Q: What does r²SCAN give for ErPdZn (P-62m)?
A: The states at the Fermi level is 0.67 per eV per atom.